Calculated properties

TASK on r2SCAN geometries gives V-doped SiGe (F-43m, 3.7×10²⁰ cm⁻³, 1.56% of Ge sites substituted) (ordered alloy, periodic array of neutral dopants, at the undoped r2SCAN lattice, no spin-orbit coupling) (remark: not checked against measurements) a dopant-induced energy shift of the lowest level arising from conduction-band-edge splitting in the majority-spin channel of -0.009 eV, a spectral weight carried by the lowest component of the split majority-spin conduction band edge of 51 %, a doping-induced shift of the second-lowest majority-spin CBM sublevel of 0.140 eV and a SW of the second-lowest conduction-band-edge sublevel, majority spin of 39 %.
LAK on r2SCAN+rVV10 geometries gives Os-doped 2H-WS₂ (P63/mmc) with 4.17% of W sites substituted (7.7×10²⁰ cm⁻³) (bulk layered crystal, periodic array of neutral dopants, at the undoped r2SCAN+rVV10 lattice, site symmetry mm2, no spin-orbit coupling) (remark: not checked against measurements) a change in energy on doping of the lowest level arising from the conduction band edge splitting of -0.243 eV, a Bloch spectral weight of the lowest-lying level of the split CB edge of 14 %, an E(2nd-lowest split CBM level, doped) − E_CBM(undoped) of -0.166 eV, a fraction of conduction-band-edge spectral weight in the second lowest of the split levels of 12 %, a shift of the third-lowest component of the split CBM relative to the undoped CBM of -0.030 eV and a spectral weight of level 3 (third-lowest in energy) of the split conduction band edge of 35 %.
TASK on r2SCAN geometries predicts that the F-43m phase of GaSb with S-for-Sb substitution at 6.25% of the Sb positions (doping level 1.1×10²¹ cm⁻³) (periodic array of neutral dopants, at the undoped r2SCAN+rVV10 lattice, no spin-orbit coupling) (remark: not checked against measurements) has a change in energy on doping of the lowest level arising from the conduction band edge splitting of -0.474 eV, a Bloch spectral weight of the lowest-lying level of the split CB edge of 82 %, an E(2nd-lowest split CBM level, doped) − E_CBM(undoped) of 1.041 eV and a fraction of conduction-band-edge spectral weight in the second lowest of the split levels of 13 %.
r²SCAN gives c-BN:C (F-43m) with C_B on 1.56% of B sites, 1.3×10²¹ cm⁻³ (periodic array of neutral dopants, at the undoped r2SCAN lattice, site symmetry 3m, no spin-orbit coupling) (remark: not checked against measurements) a dopant-induced energy shift of the lowest level arising from conduction-band-edge splitting in the majority-spin channel of 0.012 eV, a spectral weight carried by the lowest component of the split majority-spin conduction band edge of 66 %, a doping-induced shift of the second-lowest majority-spin CBM sublevel of 0.231 eV and a SW of the second-lowest conduction-band-edge sublevel, majority spin of 27 %.
r²SCAN gives AlAs (F-43m) with S on 6.25% of the As sites (1.4×10²¹ cm⁻³) (periodic array of neutral dopants, at the undoped r2SCAN lattice, no spin-orbit coupling) (remark: not checked against measurements) a change in energy on doping of the lowest level arising from the conduction band edge splitting of -0.171 eV, a Bloch spectral weight of the lowest-lying level of the split CB edge of 31 %, an E(2nd-lowest split CBM level, doped) − E_CBM(undoped) of -0.023 eV and a fraction of conduction-band-edge spectral weight in the second lowest of the split levels of 66 %.
LAK on r2SCAN+rVV10 geometries predicts that Fe-doped 2H-WS₂ (P63/mmc) with 4.17% of W sites substituted (7.7×10²⁰ cm⁻³) (bulk layered crystal, periodic array of neutral dopants, at the undoped r2SCAN+rVV10 lattice, site symmetry -6m2, no spin-orbit coupling) (remark: not checked against measurements; another form is close in energy, and other methods may prefer it) has a doping-induced shift of the lowest level of the split conduction band edge (minority spin) of -0.190 eV, a spectral weight, lowest split CBM level (minority spin) of 10 %, an energy shift on doping of the second-lowest component of the split conduction band minimum in the minority-spin channel of -0.009 eV, a spectral weight of the next-to-lowest minority-spin level formed by the splitting of the bottom of the conduction band of 78 %, a doping shift of the third-lowest level of the split conduction-band edge in the minority-spin channel of 0.082 eV and a share of spectral weight in the third-lowest sublevel of the split CBM, minority spin of 7 %.
TASK on r2SCAN geometries gives Pb-doped InAs (F-43m, 2.8×10²⁰ cm⁻³, 1.56% of In sites substituted) (periodic array of neutral dopants, at the undoped r2SCAN+rVV10 lattice, no spin-orbit coupling) (remark: not checked against measurements; dopant states pin the Fermi level, so the carrier count is an estimate) a dopant-induced energy shift of the lowest level arising from conduction-band-edge splitting in the majority-spin channel of -0.208 eV, a spectral weight carried by the lowest component of the split majority-spin conduction band edge of 68 %, a doping-induced shift of the second-lowest majority-spin CBM sublevel of 0.310 eV and a SW of the second-lowest conduction-band-edge sublevel, majority spin of 31 %.
r²SCAN predicts that 4H-SiC (P63mc) with Zn on 2.78% of the Si sites (1.3×10²¹ cm⁻³) (periodic array of neutral dopants, site beside 4 C (hexagonal), at the undoped r2SCAN lattice, site symmetry 3m, no spin-orbit coupling) (remark: not checked against measurements; another form is close in energy, and other methods may prefer it) has a doping-induced shift of the lowest level of the split conduction band edge (minority spin) of 0.085 eV, a spectral weight, lowest split CBM level (minority spin) of 74 %, an energy shift on doping of the second-lowest component of the split conduction band minimum in the minority-spin channel of 0.335 eV and a spectral weight of the next-to-lowest minority-spin level formed by the splitting of the bottom of the conduction band of 23 %.
r²SCAN predicts that Sn-doped GaSb (F-43m, 5.5×10²⁰ cm⁻³, 3.12% of Ga sites substituted) (periodic array of neutral dopants, at the undoped r2SCAN+rVV10 lattice, no spin-orbit coupling) (remark: not checked against measurements) has a change in energy on doping of the lowest level arising from the conduction band edge splitting of -0.060 eV, a Bloch spectral weight of the lowest-lying level of the split CB edge of 85 %, an E(2nd-lowest split CBM level, doped) − E_CBM(undoped) of 0.038 eV and a fraction of conduction-band-edge spectral weight in the second lowest of the split levels of 14 %.
LAK on r2SCAN geometries predicts that the F-43m phase of GaSb with Ge-for-Ga substitution at 6.25% of the Ga positions (doping level 1.1×10²¹ cm⁻³) (periodic array of neutral dopants, at the undoped r2SCAN+rVV10 lattice, no spin-orbit coupling) (remark: not checked against measurements) has a change in energy on doping of the lowest level arising from the conduction band edge splitting of -0.302 eV, a Bloch spectral weight of the lowest-lying level of the split CB edge of 77 %, an E(2nd-lowest split CBM level, doped) − E_CBM(undoped) of 0.266 eV and a fraction of conduction-band-edge spectral weight in the second lowest of the split levels of 19 %.
r2SCAN on r2SCAN+rVV10 geometries predicts that 2H-WS2 (P63/mmc) with Sb on 6.25% of the S sites (2.3×10²¹ cm⁻³) (bulk layered crystal, periodic array of neutral dopants, at the undoped r2SCAN+rVV10 lattice, no spin-orbit coupling) (remark: not checked against measurements; its carriers are neither clearly free nor bound) has a doping-induced shift of the lowest level of the split conduction band edge (minority spin) of -0.016 eV, a spectral weight, lowest split CBM level (minority spin) of 55 %, an energy shift on doping of the second-lowest component of the split conduction band minimum in the minority-spin channel of 0.032 eV, a spectral weight of the next-to-lowest minority-spin level formed by the splitting of the bottom of the conduction band of 19 %, a doping shift of the third-lowest level of the split conduction-band edge in the minority-spin channel of 0.127 eV and a share of spectral weight in the third-lowest sublevel of the split CBM, minority spin of 18 %.
TASK on r2SCAN geometries predicts that diamond (Fd-3m) with Al on 1.56% of the C sites (2.8×10²¹ cm⁻³) (periodic array of neutral dopants, at the undoped r2SCAN lattice, no spin-orbit coupling) (remark: not checked against measurements; its carriers are neither clearly free nor bound) has a change in energy on doping of the lowest level arising from the conduction band edge splitting of 0.046 eV, a Bloch spectral weight of the lowest-lying level of the split CB edge of 47 %, an E(2nd-lowest split CBM level, doped) − E_CBM(undoped) of 0.145 eV and a fraction of conduction-band-edge spectral weight in the second lowest of the split levels of 45 %.
r²SCAN predicts that Pb-doped GaAs (F-43m, 3.4×10²⁰ cm⁻³, 1.56% of Ga sites substituted) (periodic array of neutral dopants, at the undoped r2SCAN lattice, no spin-orbit coupling) (remark: not checked against measurements; its carriers are neither clearly free nor bound; the conduction band edge is ill-defined) has a change in energy on doping of the lowest level arising from the conduction band edge splitting of -0.158 eV, a Bloch spectral weight of the lowest-lying level of the split CB edge of 47 %, an E(2nd-lowest split CBM level, doped) − E_CBM(undoped) of 0.071 eV and a fraction of conduction-band-edge spectral weight in the second lowest of the split levels of 52 %.
LAK on r2SCAN geometries gives AlN (P63mc) with O on 6.25% of the N sites (3.0×10²¹ cm⁻³) (periodic array of neutral dopants, at the undoped r2SCAN lattice, no spin-orbit coupling) (remark: not checked against measurements) a change in energy on doping of the lowest level arising from the conduction band edge splitting of -0.770 eV, a Bloch spectral weight of the lowest-lying level of the split CB edge of 70 %, an E(2nd-lowest split CBM level, doped) − E_CBM(undoped) of 0.500 eV and a fraction of conduction-band-edge spectral weight in the second lowest of the split levels of 26 %.
r2SCAN on r2SCAN+rVV10 geometries gives Re-doped 2H-WSe₂ (P63/mmc) with 3.12% of W sites substituted (5.0×10²⁰ cm⁻³) (bulk layered crystal, periodic array of neutral dopants, at the undoped r2SCAN+rVV10 lattice, site symmetry mm2, no spin-orbit coupling) (remark: not checked against measurements; another form is close in energy, and other methods may prefer it; the conduction band edge is ill-defined) a dopant-induced energy shift of the lowest level arising from conduction-band-edge splitting in the majority-spin channel of -0.382 eV, a spectral weight carried by the lowest component of the split majority-spin conduction band edge of 19 %, a doping-induced shift of the second-lowest majority-spin CBM sublevel of 0.012 eV, a SW of the second-lowest conduction-band-edge sublevel, majority spin of 46 %, a doping-induced shift of the third-lowest level into which the conduction band edge splits, majority spin of 0.110 eV and a w_3 of the split conduction band minimum (majority spin) of 33 %.
HSE06 on r2SCAN+rVV10 geometries gives Br-substituted γ-InSe (R3m, 6.25% Br on the Se site, 1.1×10²¹ cm⁻³) (bulk layered crystal, periodic array of neutral dopants, site beside 3 In (in its layer's upper half, along z), at the undoped r2SCAN+rVV10 lattice, site symmetry 3m, no spin-orbit coupling) (remark: not checked against measurements; another form is close in energy, and other methods may prefer it; its carriers are neither clearly free nor bound; the conduction band edge is ill-defined) a doping-induced shift of the lowest level of the split conduction band edge (minority spin) of -0.091 eV, a spectral weight, lowest split CBM level (minority spin) of 81 %, an energy shift on doping of the second-lowest component of the split conduction band minimum in the minority-spin channel of 0.218 eV and a spectral weight of the next-to-lowest minority-spin level formed by the splitting of the bottom of the conduction band of 17 %.